Calculations on Cu on Si's site in alpha-quartz SiO2 (P3221) (charge -1, spin 1, about C2 symmetry, nucleus: O with 2 Si at 1.60 to 1.62 Å, 4.33 Å from the atom with the most spin, mean of 2 alike) with r²SCAN on HSE06 geometries (remark: in a test radical the isotropic part was over 25% off the all-electron value) yield an isotropic ¹⁷O hyperfine coupling a of -3.76 MHz and an axial ¹⁷O hyperfine coupling b (A∥ = a + 2b) of -0.88 MHz.

With DD-PBE0 on HSE06 geometries, we obtain for Sb on Al's site in alpha-Al2O3 (R-3c) (charge -1, spin 1/2, about C3 symmetry, nucleus: O with 3 Al at 1.80 to 1.90 Å, 2.61 Å from the atom with the most spin, mean of 3 alike) an isotropic ¹⁷O hyperfine coupling a of -49.1 MHz, an axial ¹⁷O hyperfine coupling b (A∥ = a + 2b) of -7.30 MHz, a quadrupole coupling eQVzz/h of ¹⁷O of 3.00 MHz and a net spin on the atom (in its Voronoi cell) of 0.058 electrons.

Calculations on the Al–vacancy complex (AlHf–VO) in monoclinic HfO₂ (P2₁/c, #14) (charge +2, spin 1/2, on the O site with 3 Hf at a mean 2.08 Å, about C1 symmetry, nucleus: O with 3 Hf at 2.02 to 2.21 Å, 2.56 Å from the atom with the most spin) with DD-PBE0 on HSE06 geometries yield an isotropic ¹⁷O hyperfine coupling a of -14.9 MHz, an axial ¹⁷O hyperfine coupling b (A∥ = a + 2b) of -9.75 MHz, a quadrupole coupling eQVzz/h of ¹⁷O of -1.21 MHz and a net spin on the atom (in its Voronoi cell) of 0.054 electrons.

Calculations on Ru at the Zn position (RuZn) in wurtzite ZnO (P6₃mc, #186) (charge +1, spin 5/2, about C3v symmetry, nucleus: O with 3 Zn at 2.02 Å and 1 Ru at 2.05 Å, 2.05 Å from the atom with the most spin, mean of 4 alike) with HSE yield an isotropic ¹⁷O hyperfine coupling a of -16.2 MHz, an axial ¹⁷O hyperfine coupling b (A∥ = a + 2b) of -2.06 MHz, a quadrupole coupling eQVzz/h of ¹⁷O of -0.28 MHz, a field-gradient asymmetry η of 0.37, a net spin on the atom (in its Voronoi cell) of 0.271 electrons and a net s spin on the atom (in its PAW sphere) of 0.010 electrons.

Calculations on the Zn–Zn complex (ZnGa–ZnGa) in InGaZnO₄ (P2/m, #10) (Ga and Zn ordered in rows, charge -1, spin 1/2, about Cs symmetry, nucleus: O with 3 Zn at 2.00 to 2.04 Å, with the most spin) with PBEsol on HSE06 geometries yield an isotropic ¹⁷O hyperfine coupling a of -23.9 MHz, an axial ¹⁷O hyperfine coupling b (A∥ = a + 2b) of -71.7 MHz, a quadrupole coupling eQVzz/h of ¹⁷O of -6.00 MHz and a net spin on the atom (in its Voronoi cell) of 0.484 electrons.

Calculations on Ge at the Zr position (GeZr) in monoclinic ZrO₂ (charge -1, spin 1/2, about C1 symmetry, nucleus: O with 3 Zr at 2.08 to 2.19 Å, 2.57 Å from the atom with the most spin) with r²SCAN on HSE06 geometries (remark: this charge is never the stable one; in a test radical the isotropic part was over 25% off the all-electron value) yield an isotropic ¹⁷O hyperfine coupling a of -33.8 MHz and an axial ¹⁷O hyperfine coupling b (A∥ = a + 2b) of -4.96 MHz.

Calculations on P on Si's site next to interstitial H in Si2N2O (Cmc21) (charge +1, spin 1/2, about C1 symmetry, nucleus: O with 2 Si at 1.62 Å, 2.44 Å from the atom with the most spin) with r²SCAN on HSE06 geometries (remark: this charge is never the stable one; in a test radical the isotropic part was over 25% off the all-electron value) yield an isotropic ¹⁷O hyperfine coupling a of -18.9 MHz and an axial ¹⁷O hyperfine coupling b (A∥ = a + 2b) of -4.14 MHz.

Calculations on Fe at the Ga position (FeGa) in β-Ga₂O₃ (charge 0, spin 5/2, on the Ga site with 6 O at a mean 2.00 Å, about Cs symmetry, nucleus: O with 2 Ga at 1.83 to 1.95 Å and 1 Fe at 1.96 Å, 1.96 Å from the atom with the most spin, mean of 2 alike) with DD-PBE0 on HSE06 geometries yield an isotropic ¹⁷O hyperfine coupling a of -13.3 MHz, an axial ¹⁷O hyperfine coupling b (A∥ = a + 2b) of -2.55 MHz, a quadrupole coupling eQVzz/h of ¹⁷O of 4.38 MHz and a net spin on the atom (in its Voronoi cell) of 0.134 electrons.

Calculations on Cu at the Ti position (CuTi) in anatase TiO₂ (charge +2, spin 5/2, about Cs symmetry, nucleus: O with 1 Cu at 1.96 Å and 2 Ti at 2.10 to 2.32 Å, 1.96 Å from the atom with the most spin) with HSE (remark: a lower, rearranged state exists) yield an isotropic ¹⁷O hyperfine coupling a of -20.3 MHz, an axial ¹⁷O hyperfine coupling b (A∥ = a + 2b) of -24.4 MHz, a quadrupole coupling eQVzz/h of ¹⁷O of -13.6 MHz, a field-gradient asymmetry η of 0.54, a net spin on the atom (in its Voronoi cell) of 1.025 electrons and a net s spin on the atom (in its PAW sphere) of 0.020 electrons.

With DD-PBE0 on HSE06 geometries, we obtain for the vacancy–H complex (V_{Hf}–Hᵢ) in zircon-type HfSiO₄ (charge 0, spin 1/2, about C1 symmetry, nucleus: O with 1 Si at 1.61 Å and 2 Hf at 2.13 to 2.27 Å, 2.73 Å from the atom with the most spin) (remark: this charge is never the stable one) an isotropic ¹⁷O hyperfine coupling a of -1.86 MHz, an axial ¹⁷O hyperfine coupling b (A∥ = a + 2b) of -4.73 MHz and a net spin on the atom (in its Voronoi cell) of 0.024 electrons.

Calculations on a Ge-site vacancy (VGe) in alpha-quartz GeO₂ (P3₁21, #152) (charge -1, spin 1/2, about C1 symmetry, nucleus: O with 2 Ge at 1.74 to 1.75 Å, 2.87 Å from the atom with the most spin) with PBEsol on HSE06 geometries (remark: this charge is never the stable one; another electronic state than HSE06's) yield an isotropic ¹⁷O hyperfine coupling a of 1.45 MHz, an axial ¹⁷O hyperfine coupling b (A∥ = a + 2b) of -0.47 MHz, a quadrupole coupling eQVzz/h of ¹⁷O of -7.59 MHz and a net spin on the atom (in its Voronoi cell) of 0.000 electrons.

With DD-PBE0 on HSE06 geometries, we obtain for Cu at the Hf position (CuHf) in HfZrO₄ (Pc, #7) (polar orthorhombic phase, Hf and Zr in alternate (001) planes, charge -1, spin 1, about C1 symmetry, nucleus: O with 1 Cu at 2.01 Å, 1 Hf at 2.04 Å and 1 Zr at 2.16 Å, 2.01 Å from the atom with the most spin, mean of 2 alike) an isotropic ¹⁷O hyperfine coupling a of -26.8 MHz, an axial ¹⁷O hyperfine coupling b (A∥ = a + 2b) of -13.4 MHz, a quadrupole coupling eQVzz/h of ¹⁷O of -4.62 MHz and a net spin on the atom (in its Voronoi cell) of 0.166 electrons.